Computed values

- Nb4SnAuC2 (niobium tin gold carbide) in #12: DFT (PBEsol) V/N 15.1 Å³ per atom
- L12 Rh3Nb: MS1 N(E) within ~0.4 eV of EF 0.496 states/eV per atom